1. Ba5Sr5In2 (C2/m): r2SCAN stiffness coefficient c46 0.6 GPa